When Cd2HgSe2S (space group Imm2) (gap: HSE06, wavelength: 589, thickness: 500) is calculated with r2SCAN with spin-orbit coupling, by independent particles and with the shift to HSE06's gap, the polarization anisotropy of the absorption onset with spin-orbit coupling is 0.03 eV, the α_SOC(589 nm) is 8.08 per μm, the maximum theoretical photovoltaic efficiency of a 500 nm thick absorber layer including spin-orbit coupling is 29.7 % and the IPA optical dielectric constant including spin-orbit interaction is 6.99.